When a free-standing (100) nanofilm (thickness 0.49 nm) of Ni₂Si (dinickel silicide) (Pnma) (12 atomic planes, both surfaces truncated at the Ni plane 0.63 Å above the next Ni plane, current in the [001] direction at 300 K) is calculated with r2SCAN (remark: not checked against measurements), the ballistic conductance per width is 5.37 G₀/nm, the ballistic conductance per cross-sectional area is 0.843 ×10¹⁵ S/m², the ratio to the bulk's ballistic conductance per area is 1.40 and the ratio to the bulk's conductivity (at the same constant relaxation time) is 1.12.

When polar orthorhombic (Pca2_1) ZrO₂, Al on 3.12% of cation sites, Sc on 3.12% of cation sites, compensating O vacancies on 1.56% of O sites (stress-free, one Zr₃₀AlScO₆₃ SQS, monodomain, 1 = long axis, 3 = polarization direction with fluorite as the nonpolar reference) is calculated with HSE06 (remark: not checked against measurements), the elastic constant C44 is 74 GPa, the elastic constant C55 is 64 GPa and the elastic constant C66 is 101 GPa.